Calculated properties

RPBE-D3//r2SCAN+rVV10 predicts that AlCl3 on the (101) surface of α-cristobalite SiO2 carrying 4.9 Si–H groups per nm² (0.61 intact molecules per nm²) (remark: not checked against measurements; counts from the monomer, though the vapour can be largely dimers) has an adsorption energy E_ads (negative = exothermic) of -0.79 eV.

LC-ωPBE-D3(BJ)/SMD//B3LYP-D4 with no outer waters and a literature proton hydration energy gives the aqueous equilibrium C6H21N4³⁺ ⇌ C6H20N4²⁺ + H⁺ (ligand, in any protonation state: triethylenetetramine) (remark: the same calculation in ωB97M-V/SMD missed its lab check; the method's mean absolute error on like measurements is 3.8 log units) a pKa (25 °C) of 6.2.

r2SCAN with HSE06 band edges predicts that a S dopant on an O site (S_O) in C-type dysprosium oxide (remark: a further charge may be stable) has a most positive thermodynamically stable charge state of 6 e and a lowest stable defect charge state of -1 e.

r2SCAN+rVV10 gives molybdenum cluster (n = 4) on a monolayer MoSe2 support (most stable 3D or vertical isomer) a min. d(Mo–Mo), intracluster of 2.20 angstrom, a minimum distance to surface Se atoms of 2.41 angstrom, a net Bader charge of the cluster of 1.22 e, a Σm_Hirshfeld over the cluster atoms (spin only) of 0.0 μB and a cluster/support interaction energy with the isolated cluster kept at its adsorbed geometry (positive for attraction) of 4.52 eV.

PBE0-D3(BJ)//ωB97X-D3(BJ) gives the electron-induced cleavage of a free RuO(OH) molecule into neutral RuO, the OH⁺ fragment ion and 2 outgoing electrons (remark: not checked against measurements; a ground state's spin is unsure) a 0 K thermochemical limit for the reaction of 16.50 eV.

r2SCAN meta-GGA predicts that one N atom replacing one O atom in a-InGaZnO4 at a reduced density of 4.75 g/cm³ (charge -1, as a nitride ion, with N bonded to Zn at 1.97 Å, Zn at 2.03 Å, In at 2.13 Å, In at 2.16 Å) (remark: a learned potential made the glass) has a highest local vibrational mode frequency of the defect (harmonic, frozen host) of 637 cm^-1 and a Bader partial charge on that nitrogen of -1.48 e.

r2SCAN+rVV10//rev-vdW-DF2 gives Al(C2H5)3Cl* + NiCl* → Al(C2H5)2Cl* + Ni(C2H5)Cl* on NiAl(110) (Al/Ni termination) (remark: this method puts whole depositions too far uphill) a reaction energy with each species adsorbed separately of -1.09 eV.

HSE06 hybrid DFT gives a Co dopant on a Be site (Co_Be) in wurtzite beryllium oxide (P6_3mc) (Δμi = 0 for all elements, relative to the elemental phases) (remark: a hybrid suits this metal reservoir poorly; not checked against measurements) a formation energy ΔEf with the Fermi level at the center of the bandgap of 3.80 eV, a stable charge state q at midgap EF of 0.00 e, a formation energy at the VBM for charge state +1 of 1.84 eV, a formation energy at the VBM for charge state 0 of 3.80 eV, a formation energy at the VBM for charge state -1 of 10.36 eV and a formation energy at the VBM for charge state -2 of 19.05 eV.